Within r²SCAN, FePtSb₂Zr₂ (I-42d, no. 122) (300 K) is found to have a frequency at 50% cumulative lattice thermal conductivity of 63 cm⁻¹ and a frequency at 90% cumulative lattice thermal conductivity of 157 cm⁻¹.

Within r²SCAN, ordered Hf₀.₇₅Ti₀.₂₅O₂ (P-1, no. 2) (300 K) is found to have a frequency at 50% cumulative lattice thermal conductivity of 66 cm⁻¹ and a frequency at 90% cumulative lattice thermal conductivity of 293 cm⁻¹.

Ba3SrSb2O9 (P-1) (at 300 K) was studied in r²SCAN, where its frequency at 50% cumulative lattice thermal conductivity equals 56 cm⁻¹ and its frequency at 90% cumulative lattice thermal conductivity equals 417 cm⁻¹.

Within r²SCAN, ScSi4B18C (C2/m) (at 600 K) is found to have a frequency at 50% cumulative lattice thermal conductivity of 130 cm⁻¹ and a frequency at 90% cumulative lattice thermal conductivity of 415 cm⁻¹.

Within r2SCAN+rVV10, As₄CdIn₄S (R3m, no. 160) (600 K) is found to have a frequency at 50% cumulative lattice thermal conductivity of 33 cm⁻¹ and a frequency at 90% cumulative lattice thermal conductivity of 77 cm⁻¹.

Within r²SCAN, Ca₂MgMoO₆ (P2₁/c, no. 14) (300 K) is found to have a frequency at 50% cumulative lattice thermal conductivity of 78 cm⁻¹ and a frequency at 90% cumulative lattice thermal conductivity of 212 cm⁻¹.

LiGeTaO5 (P21/c) (at 600 K) was studied in r²SCAN, where its frequency at 50% cumulative lattice thermal conductivity equals 64 cm⁻¹ and its frequency at 90% cumulative lattice thermal conductivity equals 186 cm⁻¹.

defect chalcopyrite Al₂CdTe₄ (I-4, no. 82) (300 K) was studied in r2SCAN+rVV10, where its frequency at 50% cumulative lattice thermal conductivity equals 29 cm⁻¹ and its frequency at 90% cumulative lattice thermal conductivity equals 68 cm⁻¹.

PdBr2 (C2/c) (at 600 K) was studied in r2SCAN+rVV10, where its frequency at 50% cumulative lattice thermal conductivity equals 70 cm⁻¹ and its frequency at 90% cumulative lattice thermal conductivity equals 111 cm⁻¹.

AlCa₃N₃ (Cmce, no. 64) (600 K) was studied in r²SCAN, where its frequency at 50% cumulative lattice thermal conductivity equals 73 cm⁻¹ and its frequency at 90% cumulative lattice thermal conductivity equals 236 cm⁻¹.

TbTaO4 (C2/c) (at 600 K) was studied in r²SCAN, where its frequency at 50% cumulative lattice thermal conductivity equals 70 cm⁻¹ and its frequency at 90% cumulative lattice thermal conductivity equals 381 cm⁻¹.

CrHf3Se8 (R-3m) (at 600 K) was studied in r2SCAN+rVV10, where its frequency at 50% cumulative lattice thermal conductivity equals 28 cm⁻¹ and its frequency at 90% cumulative lattice thermal conductivity equals 71 cm⁻¹.

Within r²SCAN, IrO₆Y₃ (R-3, no. 148) (600 K) is found to have a frequency at 50% cumulative lattice thermal conductivity of 57 cm⁻¹ and a frequency at 90% cumulative lattice thermal conductivity of 150 cm⁻¹.

O₆VY₃ (Cmc2₁, no. 36) (600 K) was studied in r2SCAN+U, where its frequency at 50% cumulative lattice thermal conductivity equals 59 cm⁻¹ and its frequency at 90% cumulative lattice thermal conductivity equals 206 cm⁻¹.

Within r2SCAN+rVV10, GeS₃Si (P2₁/c, no. 14) (300 K) is found to have a frequency at 50% cumulative lattice thermal conductivity of 35 cm⁻¹ and a frequency at 90% cumulative lattice thermal conductivity of 195 cm⁻¹.

Within r²SCAN, LiSrC3O3N3 (C2/c) (at 300 K) is found to have a frequency at 50% cumulative lattice thermal conductivity of 63 cm⁻¹ and a frequency at 90% cumulative lattice thermal conductivity of 163 cm⁻¹.